DFT results

Calculations on the (101) facet of CrH₂ (chromium(II) hydride) (I4/mmm) (top layer H, then Cr) with DFT-r2SCAN yield a mean of the two principal surface stresses (tension positive) of 2.6 N/m.
With r2SCAN with HSE06 band edges, we obtain for interstitial H (Hᵢ) in CaP (calcium monophosphide) (P6̄2m) (defect formation energy minimized over growth conditions) (remark: further charges may be stable) a charge-state +1 formation energy (EF at the VB maximum) of 1.03 eV and a charge-state -1 formation energy (EF at the VB maximum) of 1.23 eV.
With r2SCAN with HSE06 band edges, we obtain for Fe incorporated on the Li sublattice (Fe(Li)) in Li₄SeO₅ (C2/c) (Wyckoff position 8f (0.2, 0.34, 0.15)) (remark: further charges may be stable) a number of unpaired electrons per defect of charge +2 of 5, a number of unpaired electrons per defect of charge +1 of 4 and a number of unpaired electrons per defect of charge -1 of 4.
Calculations on Mg on Hf's site next to Y on Hf's site in HfZrO4 (Pc) (an ordered alloy) with DFT-HSE06 (remark: Mg_Hf–Y_Hf can rearrange into a lower defect; the host may rearrange around Mg_Hf(0)) yield an association energy (energy released on pairing) for Mg(Hf)⁰ + Y(Hf)⁻ ⇌ (Mg(Hf)-Y(Hf))⁻ of 0.91 eV.
With r2SCAN+rVV10, we obtain for CoPtTe4 (P2/m) a bulk interlayer spacing of 5.35 Å and a shortest interlayer contact of 3.44 Å.
Calculations on a randomly mixed alloy of Ni₂Si₀.₁₂₅Ge₀.₈₇₅O₄ (Fd3̄m) with r2SCAN+U yield a mean absolute spin magnetic moment within Ni atomic spheres of 1.70 Bohr magnetons and a mean absolute spin magnetic moment within O atomic spheres of 0.07 Bohr magnetons.
With r2SCAN with HSE06 band edges, we obtain for Sn2O(SO4) (P-421c) an n-type pinning energy below the conduction band minimum of 2.88 eV.
With DFT-r2SCAN, we obtain for the (101) facet of YCuS₂ (Pnma) (top layer S, then Cu) a calculated energy gap at the surface of 1.25 eV.
Calculations on interstitial N in Ba2Si5N8 (Pmn21) with DFT-HSE06 yield a (+/0) defect level above the top of the valence band of 0.93 eV, a donor ionization energy (+/0) of 3.20 eV, an acceptor ionization energy (0/-) of 2.08 eV, a (0/-) defect level below the bottom of the conduction band of 2.05 eV, a (-/3-) defect level above the top of the valence band of 3.44 eV and a (-/3-) defect level below the bottom of the conduction band of 0.69 eV.
With r2SCAN+rVV10, we obtain for the (011) facet of Cs₂Au₂SnS₄ (Fddd) (top layer Cs, then S) an out-of-plane displacement of outer cesium atoms (positive away from the slab centre) of -0.12 Å.
With r2SCAN with HSE06 band edges, we obtain for an Al-on-Ca antisite (Al(Ca)) in Ca₃Al₂As₄ (C2/c) (Wyck. 4e, frac. coords 0 0.1 0.25, defect's lowest-energy growth limit) a charge-state +1 formation energy (EF at the VB maximum) of 0.86 eV, a charge-state 0 formation energy (EF at the VB maximum) of 1.75 eV and a charge-state -1 formation energy (EF at the VB maximum) of 2.96 eV.
With DFT-r2SCAN, we obtain for a neutral vacant Bi site (Va(Bi)) in BiPtSe (P2₁3) (Bi-rich limit) a formation energy before relaxation of 2.50 eV and a Δμ_tot of 0.0 Bohr magnetons.
With r2SCAN+rVV10, we obtain for YSnOS2 (P4/nmm) a monolayer strain on release from the crystal of -0.4 %, a bulk interlayer spacing of 14.01 Å and a shortest interlayer contact of 3.41 Å.
Calculations on a native Li interstitial (Liᵢ) in Li₈Nb₂O₉ (P1̄) with r2SCAN with HSE06 band edges (remark: further charges may be stable) yield a PL band width W(300 K) for hole capture by the 0 state of 0.69 eV.
Calculations on S vacancy in CsTmS2 (R-3m) with DFT-HSE06 (remark: further charges may be stable; 4f levels left out) yield a (2+/+) defect level above the top of the valence band of 1.99 eV, a (2+/+) defect level below the bottom of the conduction band of 1.01 eV, a (+/0) defect level above the top of the valence band of 2.90 eV and a donor ionization energy (+/0) of 0.10 eV.
With DFT-r2SCAN, we obtain for dilute B incorporated on the Si sublattice (B(Si)) in CrNiSi (Pnma) an enthalpy of solution at saturation of 0.92 eV and a volume difference relative to the pure host of -8.5 Å³ per solute atom.
With DFT-HSE06, we obtain for a native Hf interstitial (Hfᵢ) in HfTiO₄ (hafnium titanate) (P1̄) a (4+/3+) defect level above the top of the valence band of 3.11 eV, a (4+/3+) defect level below the bottom of the conduction band of 1.84 eV, a (3+/2+) defect level above the top of the valence band of 4.32 eV and a (3+/2+) defect level below the bottom of the conduction band of 0.63 eV.
With DFT-r2SCAN, we obtain for the (110) facet of C15 TaCo₂ (Fd3̄m) (top layer TaCo, then Co) a work function of 4.2 eV.
With r2SCAN+rVV10, we obtain for the (210) facet of Ba₂As₂S₅ (Pca2₁) (top layer Ba (out of Ba₄S₂), then S, S (out of AsS₃), half a layer of S, AsS₂ (out of AsS₃), AsS₂, Ba₃S₂ (out of Ba₄S₂) and As, from the bulk band edges) an ionization potential of 4.8 eV.
Calculations on the (110) facet of La₃Ta₂N₅Se₂ (I4/mmm) (top layer half a layer of N, then La₃Ta₂NSe₂) with DFT-r2SCAN yield a surface formation energy of 1.1 J/m^2.
With r2SCAN with HSE06 band edges, we obtain for Mn incorporated on the Ho sublattice (Mn(Ho)) in PrHo₃S₆ (P2₁/m) (2e (0.16, 0.25, 0.59)) (remark: 4f levels left out) a (+/0) defect level above the top of the valence band of 0.47 eV, a donor ionization energy (+/0) of 1.31 eV, an acceptor ionization energy (0/-) of 0.63 eV and a (0/-) defect level below the bottom of the conduction band of 1.16 eV.
With r2SCAN with HSE06 band edges, we obtain for Ge incorporated on the B sublattice (Ge(B)) in PrBO₃ (praseodymium orthoborate) (Pnma) (defect formation energy minimized over growth conditions) (remark: further charges may be stable) a charge-state +1 formation energy (EF at the VB maximum) of -0.54 eV, a charge-state 0 formation energy (EF at the VB maximum) of 2.94 eV and a charge-state -1 formation energy (EF at the VB maximum) of 6.32 eV.
Calculations on the (0001) facet of LaScNi₂Ga₂ (P3̄m1) (top layer half a layer of La, then NiGa) with DFT-r2SCAN yield a surface formation energy of 1.2 J/m^2.
Calculations on the (103) surface of YFe2B2 (I4/mmm) (ending in Fe over B) with DFT-r2SCAN yield a magnetization integrated within the sphere around each topmost Fe atom of 2.59 Bohr magnetons.